First-principles data

When R-3m Sb(0001) on R3m GeTe(11-20) is calculated with r2SCAN+rVV10, the shortest distance across the interface is 3.25 Å and the interfacial dipole is -0.22 eV. When Pm-3m NbRh3(111) grown on R-3m MgB9N(0001) is calculated with r2SCAN+rVV10, the shortest distance across the interface is 2.20 Å and the interfacial dipole is 0.71 eV. We ran r2SCAN+rVV10 on P63/mmc Zr(0001) on Pm-3m SrTiO3(100) and found that its shortest distance across the interface is 2.20 Å and its interfacial dipole is 0.48 eV. We ran r2SCAN+rVV10 on P63/mmc Sm(0001) grown on Fm-3m CaF2(110) and found that its shortest distance across the interface is 2.39 Å and its interfacial dipole is 2.19 eV.